Calculated properties

| Crystal | Space group | Case | Theory | Remark | Result |
|---|---|---|---|---|---|
| CuAu3Ag2In4Sn2 | Pmm2 | - | PET-MAD-S 1.6 (machine-learned potential) | - | transverse wave speed cT in a polycrystalline solid 1.279 km s⁻¹; Debye temperature from elastic wave velocities 153.2 K |
| AgCu4Sn | F-43m | - | PBEsol | - | lattice constant a 6.943 Å; mass density 9.540 g/cm^3; mean NN distance 2.592 Å |
| MgHg2Zn2S5 | C2221 | - | r2SCAN+D3(BJ) | doubtful: it includes the strain energy of another functional's geometry | formation energy -0.82 eV atom⁻¹ |
| VCo3 | P63/mmc | +3% biaxial strain in the (0001) plane, other dimensions held | HSE06 | - | theoretical VBM–CBM gap 0.00 eV |
| W5Ta | P4/mmm | - | SCAN | - | mean density of states in a window of roughly ±0.2 eV centred on EF 0.374 states/eV per atom |
| AgAsKRb | P2_1/m | - | PBEsol | - | conduction-band effective mass 0.28 mₑ |
| SnPb4Se5 | R-3m | -2.4% uniaxial strain along [1-100] | r²SCAN | - | mean transverse strain ε_trans 0.760 % |
| AsO6PSc2 | R3m | - | MACE-MPA-0+D3(BJ) (machine-learned potential) | - | formation energy -2.63 eV atom⁻¹ |
| Pt2Se5TeTi | Cm | - | MACE-MPA-0 (machine-learned potential) | doubtful: it relaxed to a cell whose proportions differ from the given one's by over 8%; without LO-TO splitting | top zone-centre optical mode 254 1/cm |
| Al6Co5Pt | Cmmm | pressurized to 8 GPa | SOGGA | - | mean density of states in a window of roughly ±0.4 eV centred on EF 0.499 states/eV per atom; spin polarisation in the vicinity of the Fermi level 18.38 %; largest local spin magnetic moment μ_spin 0.277 μ_B |
| BrCaO6Rh | P312 | +2.4% (0001) biaxial strain, out-of-plane dimension fixed | HSE06 | - | theoretical Eg (direct) 2.658 eV; strain-induced change in total energy 16.19 meV/atom; mean in-plane stress (negative in compression) 8.964 GPa |
| BaMn4O8Sr | P-31m | - | LDA | - | theoretical VBM–CBM gap 0.00 eV |
| AuCu4 | I4/mmm | - | r²SCAN | - | elastic stiffness constant C33 159.7 GPa; elastic stiffness constant C44 79.78 GPa; Poisson's ratio νH in the Hill approximation 0.390; longitudinal sound speed in the polycrystalline material 4.209 km s⁻¹; transverse wave speed cT in a polycrystalline solid 1.786 km s⁻¹; Debye temperature from elastic wave velocities 257.3 K |
| NiPtTa | C2/m | +2% (001) biaxial strain | CHGNet 0.3.0 (machine-learned potential) | - | atomic volume 14.9 Å3/atom |
| double perovskite La2LiNbO6 | - | - | r²SCAN | - | formation energy -3.32 eV atom⁻¹ |
| As2O2Te | I4/mmm | - | SevenNet-0 (machine-learned potential) | doubtful: it relaxed to a cell whose proportions differ from the given one's by over 8% | formation energy -0.48 eV atom⁻¹ |
| Co5Fe3Mn2 | P4/mmm | - | PBEsol+SOC | - | magnetization M 0.82 μ_B/atom |
| B2O9S2 | C2 | +1% (001) biaxial strain | SevenNet-0+D3(BJ) (machine-learned potential) | - | strain-induced change in total energy 0.979 meV/atom; mean in-plane stress (negative in compression) 1.423 GPa |
| Cu4GeHg2S8Si | Amm2 | - | LDA | doubtful: the gap is so narrow that the bands may be inverted | conduction-band effective mass 0.06 mₑ |
| Ge3NbO8 | Cmmm | - | LDA | - | mean density of states in a window of roughly ±0.4 eV centred on EF 0.142 states/eV per atom |
| MnC18N5H16O4 | P-1 | - | r2SCAN+rVV10 | - | longest O bond length in the first coordination shell 1.463 Å |
| CuPt6Sb | I4/mmm | - | r²SCAN | - | lattice constant a 5.602 Å; c lattice constant 7.902 Å; mass density 18.16 g/cm^3; mean NN distance 2.797 Å |
| C13H16Ru | P-1 | at 6 GPa | rVV10 | - | wavenumber of the lowest-lying optical phonon at the Brillouin zone centre (negative if imaginary) 65.03 1/cm |
| cubic CsFeO2 | - | - | PBEsol | not the ground state | magnetization M 0.70 μ_B/atom |